Computed values

With Stillinger-Weber (force field), we obtain for ordered CdSe₀.₅S₀.₅ [Cmmm] a volume per atom of 28.7 Å3/atom.

With DFT-r2SCAN, we obtain for Ag_Ti in pseudobrookite MgTi₂O₅ (sublattice concentration 1/12) a total magnetic moment per cell of 1 μ_B and a max. atomic spin moment m_s of 0.335 μ_B.

Calculations on ordered CoAl₀.₇₅Ga₁.₂₅ [P4̄3m] with DFT-HSE06 yield a calculated electronic band gap of 0.00 eV.

With DFT-PBEsol, we obtain for a thin film exposing the (101̄0) face of MgZn₂O₃ (roughly 10 Å in thickness, a {211} face of the cubic parent, outermost zinc substituted with tin) an electron affinity of 4.21 eV.

Calculations on a (101) slab of Pd₅Ni [P4/mmm] (5.3-Å-thick slab) with HISS yield a total magnetic moment per atom of 0.61 μ_B/atom.

Calculations on Ti_Mn (next to 4 Mn and 4 Sn) in Mn₂CoSn [F4̄3m] (sublattice concentration 1/16) with DFT-r2SCAN (remark: doubtful: the run may have ended in a false, metastable or unconverged electronic or spin state) yield a length of lattice vector a of 6.214 Å, an average distance from the dopant site to its 8 nearest neighbors of 2.712 Å and an atomic volume change ΔΩ/Ω_0 of 0.520 %.

Calculations on Mg₂La₂BiSbO [Cmcm] with TM (remark: doubtful: it includes the strain energy of another functional's geometry) yield a mixing enthalpy with respect to I4/mmm Mg₂La₂Sb₂O and I4/mmm Mg₂La₂Bi₂O of 2.572 meV per atom.

With MACE-MPA-0 (machine-learned potential), we obtain for SrSnO₂ [Pmmn] a volume per atom of 22.0 Å3/atom.

Calculations on a (101) slab of Y₂Pd₂Ga [P4/mbm] (11.5-Å-thick slab) with DFT-r2SCAN yield a work function Φ of 3.16 eV.

With r2SCAN+D3(BJ), we obtain for F_N (6-fold site) in W₂N₃ [P6₃/mmc] (16.7% F substitution) an electronic density of states near the Fermi level (within about 0.4 eV) of 0.455 states/eV per atom.

With PET-MAD-S 1.6 (machine-learned potential), we obtain for Ge_Sn× in ordered Sn₀.₁₂₅Ge₀.₈₇₅ [Imm2] (Ge-rich limit, 32-atom supercell) an E_f of 0.14 eV.

Calculations on HfTiSe4 [C2/m] with rev-vdW-DF2 yield an electronic density of states near the Fermi level (within about 0.2 eV) of 0.214 states/eV per atom.

Calculations on Cl_S (site 2 of 3) in Hg₂Zn₄S₃Se₃ [P1] (sublattice concentration 1/6) with DFT-HSE06 yield an energy of substitution of 0.81 eV.

Calculations on V_O× in SrHfO₃ [R3̄c] (30-site supercell, all Δμ = 0 relative to the elemental phases) with SevenNet-0 (machine-learned potential) yield an E_f of 7.19 eV.

With DFT-r2SCAN, we obtain for Zn₃CuSn₃SiP₈ [C2] a Zn–neighbour distance averaged over the 4 closest atoms of 2.374 Å and a Cu–neighbour distance averaged over the 4 closest atoms of 2.277 Å.

Calculations on V_Si× in Co₃Si [Pm3̄m] (cell size N_atoms = 32) with DFT-PBEsol (remark: doubtful) yield a total magnetic moment per cell of 13.54 μ_B.

With DFT-PBEsol, we obtain for a neutral Al vacancy (site 1 of 3) in CoPtNi3Al3 [Pm] (24-atom cell) an electronic density of states near the Fermi level (within about 0.4 eV) of 0.734 states/eV per atom.

With HISS, we obtain for a (112̄0) slab of Hf₂S₃ [R3̄] (6.1-Å-thick slab) (remark: doubtful: it includes the strain energy of another functional's geometry) an E_surf of 0.90 J m⁻².

Calculations on a neutral Si vacancy (site 1 of 7) in GeSi7 [C2/m] (48-atom cell, Ge-rich) with DFT (LDA) (remark: doubtful: it includes the strain energy of another functional's geometry) yield an E_f of 3.54 eV.

With GAM, we obtain for a neutral Sr interstitial in SrPd4Si [Pmma] (24-atom cell, from the pure elements) (remark: doubtful: it includes the strain energy of another functional's geometry) an E_f of 3.98 eV.

Calculations on a (101̄0) slab of UBi₂O₆ [P3̄m1] (10.0-Å-thick slab) with HISS yield a calculated electronic band gap of 3.56 eV.

With mBEEF, we obtain for a neutral O interstitial in Ta11Ru [C2/m] (24-atom cell, Ta-rich) (remark: doubtful: it includes the strain energy of another functional's geometry) an E_f of -3.64 eV.

Calculations on V5Si [Cmmm] with DFT-r2SCAN yield a formation enthalpy of -0.28 eV per atom.

Calculations on Pd₄NiAlP [P4/mmm] with HISS yield an electronic density of states near the Fermi level (within about 0.4 eV) of 0.133 states/eV per atom.

With DFT-HSE06, we obtain for Vac_Ti× in VTiTaC₃ [P3m1] (24-site supercell, all Δμ = 0 relative to the elemental phases) (remark: doubtful: it includes the strain energy of another functional's geometry) an E_f of 7.31 eV.

Calculations on a (112̄0) slab of ordered Mg₀.₅Cd₀.₅Te [R3m] (4.6-Å-thick slab) with DFT-HSE06 yield an E_surf of 0.24 J m⁻².

Calculations on a (001) slab of K₂SCl₆ [C2/m] (11.1-Å-thick slab) with PBEsol+D3 (remark: doubtful: it includes the strain energy of another functional's geometry) yield an E_surf of 0.27 J m⁻².

With rVV10, we obtain for Bi_Te in ordered HfS₁.₇₅Te₀.₂₅ [Pm] (sublattice concentration 1/4) an energy of substitution of 1.52 eV.

With rev-vdW-DF2, we obtain for WMo [Fd-3m] a calculated electronic band gap of 0.00 eV.

With DFT-r2SCAN, we obtain for LiScHf₂O₆ [R3] a calculated widest band gap in the vicinity of the Fermi level of 5.200 eV and a calculated E_LUMO − E_HOMO of 5.200 eV.

With DFT-r2SCAN, we obtain for Al_B in YRh₄B₄ [P4₂/nmc] (sublattice concentration 1/16) an energy of substitution of -0.27 eV.

Calculations on Pd substituting for Pt in PtCuAl [P-3m1] (1 in 12) with DFT-r2SCAN yield a length of lattice vector a of 4.252 Å, a lattice constant c of 5.220 Å, an average distance from the dopant site to its 14 nearest neighbors of 2.795 Å and an atomic volume change ΔΩ/Ω_0 of -0.071 %.